Simulation summary

[r²SCAN and r²SCAN+rVV10] ordered SrSe0.5S0.5 (R-3m): highest LO frequency of the IR-active modes = 269 cm⁻¹
[r²SCAN] Ba2ZnB2O6 (R-3m): highest LO frequency of the IR-active modes = 1323 cm⁻¹
[r²SCAN and r²SCAN+rVV10] BeCdTe2 (Pmn21): highest LO frequency of the IR-active modes = 470 cm⁻¹
[r²SCAN+U and HSE06] VZr2Ba3O9 (C2/m): highest LO frequency of the IR-active modes = 791 cm⁻¹
[r²SCAN] Ta2BaF12 (P1): highest LO frequency of the IR-active modes = 720 cm⁻¹
[r²SCAN] Sr2PO4I (P21/c): highest LO frequency of the IR-active modes = 1119 cm⁻¹
[r²SCAN+U and HSE06] MnTiO3 (R3c): highest LO frequency of the IR-active modes = 788 cm⁻¹
[r²SCAN and r²SCAN+rVV10] ordered GeSe0.75S0.25 (P-1): highest LO frequency of the IR-active modes = 294 cm⁻¹
[r²SCAN+U+rVV10 and HSE06] FeNF2 (C2/m): highest LO frequency of the IR-active modes = 497 cm⁻¹
[r²SCAN] zirconium nitride fluoride (P21/c): highest LO frequency of the IR-active modes = 829 cm⁻¹
[r²SCAN+U and HSE06] CoV2O10P2 (P21/c): highest LO frequency of the IR-active modes = 1235 cm⁻¹
[r²SCAN and r²SCAN+rVV10] BaAsS3 (P21/c): highest LO frequency of the IR-active modes = 460 cm⁻¹
[r²SCAN] Ag2Nb4O11 (R3c): highest LO frequency of the IR-active modes = 868 cm⁻¹
[r²SCAN] MgAl2SnO6 (R3): highest LO frequency of the IR-active modes = 794 cm⁻¹
[PBEsol+U] IrFeSrO5 (P-1): highest LO frequency of the IR-active modes = 737 cm⁻¹
[r²SCAN+U and HSE06] Fe2Cu2Ge4O13 (P21/m): highest LO frequency of the IR-active modes = 1027 cm⁻¹